{"formula": "orthorhombic Cu₈GeS₆(110) surface", "sg": "Pmn2₁, no. 31", "xc": "r2SCAN meta-GGA", "Ead (intact CH₄, r2SCAN) [eV]": -0.13}
{"formula": "LiZn2Ga", "sg": "Pmmn", "case": "(001) surface", "xc": "r2SCAN meta-GGA", "Ead (intact CH₄, r2SCAN) [eV]": -0.10}
{"formula": "tetragonal Ta₂Ni₃(110) surface", "sg": "P4/nmm, no. 129", "xc": "r2SCAN meta-GGA", "Ead (intact CH₄, r2SCAN) [eV]": -0.23}
{"formula": "hexagonal NbP(101̄1) surface", "sg": "P6̄m2, no. 187", "xc": "r2SCAN meta-GGA", "Ead (intact CH₄, r2SCAN) [eV]": -0.19}